Simulation summary

Cu2NiTe4 in Imma by DFT-r2SCAN -> total magnetic moment per atom 0.04 Bohr magnetons per atom
ZrNbW4 in F-43m, No. 216 by DFT-r2SCAN -> imaginary part of the interband dielectric function at 0.5 eV 17, imaginary part of the interband dielectric function at 0.75 eV 17, imaginary part of the interband dielectric function at 1 eV 19, imaginary part of the interband dielectric function at 1.25 eV 24, imaginary part of the interband dielectric function at 1.5 eV 32, imaginary part of the interband dielectric function at 2 eV 33
Cs3Pb2F9 in P-3m1, No. 164 by DFT-r2SCAN -> theoretical band gap 0.00 eV
Sr4SbNTe in Cmcm, No. 63 by r2SCAN+rVV10 -> C44 21.2 GPa, C55 40.2 GPa, C66 20.9 GPa
Ca2Ir5InB2 in P4/mbm, No. 127 by DFT-r2SCAN -> Ca 3d projected DOS at the Fermi level (states/eV per Ca atom) 0.12, Ir 5d projected DOS at the Fermi level (states/eV per Ir atom) 0.29, In 5s projected DOS at the Fermi level (states/eV per In atom) 0.010, In 5p projected DOS at the Fermi level (states/eV per In atom) 0.17, B 2p projected DOS at the Fermi level (states/eV per B atom) 0.10
ZrVP in Pnma, No. 62 by DFT-r2SCAN -> reflectance at 450 nm 50 %, reflectance at 550 nm 51 %, reflectance at 633 nm 54 %, reflectance at 650 nm 54 %
CrV2O6 in P4_2/mnm, No. 136 by DFT-HSE06 -> theoretical band gap 0.39 eV
RhBi2 in P21/c by DFT-r2SCAN -> average imaginary part of the interband relative permittivity (800–2500 nm) 36